First-principles data

formula; symmetry; case; theory; remark; result
monoclinic zirconium dioxide; -; O vacancy next to a Si-on-Zr substitution, lowest-energy configuration for each charge state; hybrid DFT (HSE06); "the supercell may bias an open shell's anisotropy; not checked against measurements"; "ε(0/-1) − E_VBM at ΔV/V = -1.5% (hydrostatic) 4.551 eV; ε(0/-1) − E_VBM at ΔV/V = +1.5% (hydrostatic) 4.542 eV; ε(0/-1) − E_VBM at -2% biaxial (001) strain 4.799 eV; ε(0/-1) − E_VBM at +2% biaxial (001) strain 4.431 eV; (0/-1) charge transition level above the VBM at -1% strain under uniaxial stress along [100] 4.626 eV; (0/-1) charge transition level above the VBM at +1% strain under uniaxial stress along [100] 4.448 eV"
zinc-blende silicon carbide; -; C vacancy next to a P-on-Si substitution, lowest-energy configuration for each charge state; hybrid DFT (HSE06); not checked against measurements; "ε(+2/+1) − E_VBM at ΔV/V = -1.5% (hydrostatic) 1.053 eV; ε(+2/+1) − E_VBM at ΔV/V = +1.5% (hydrostatic) 1.086 eV; charge transition level ε(+2/+1) relative to the VBM at +2% biaxial strain in the (001) plane, most favorable defect orientation 0.939 eV; (+2/+1) charge transition level above the VBM at -1% strain under uniaxial stress along [110], most favorable defect orientation 0.952 eV; (+2/+1) charge transition level above the VBM at +1% strain under uniaxial stress along [110], most favorable defect orientation 0.997 eV"
quartz (silica); P3221; Pt interstitial, lowest-energy configuration for each charge state; hybrid DFT (HSE06); "the supercell may bias an open shell's anisotropy; not checked against measurements"; "ε(+1/0) − E_VBM at ΔV/V = -1.5% (hydrostatic) 3.584 eV; ε(+1/0) − E_VBM at ΔV/V = +1.5% (hydrostatic) 3.539 eV; ε(+1/0) − E_VBM at -2% biaxial (001) strain 3.594 eV; (+1/0) charge transition level above the VBM at -1% strain under uniaxial stress along [100], most favorable defect orientation 3.572 eV; (+1/0) charge transition level above the VBM at +1% strain under uniaxial stress along [100], most favorable defect orientation 3.529 eV"
monoclinic hafnia; -; N-on-O substitution, lowest-energy configuration for each charge state; hybrid DFT (HSE06); "the supercell may bias an open shell's anisotropy; not checked against measurements"; "ε(+4/+2) − E_VBM at ΔV/V = -1.5% (hydrostatic) 1.238 eV; ε(+4/+2) − E_VBM at ΔV/V = +1.5% (hydrostatic) 1.355 eV; ε(+4/+2) − E_VBM at -2% biaxial (001) strain 1.360 eV; ε(+4/+2) − E_VBM at +2% biaxial (001) strain 1.320 eV; (+4/+2) charge transition level above the VBM at -1% strain under uniaxial stress along [100] 1.289 eV; (+4/+2) charge transition level above the VBM at +1% strain under uniaxial stress along [100] 1.297 eV"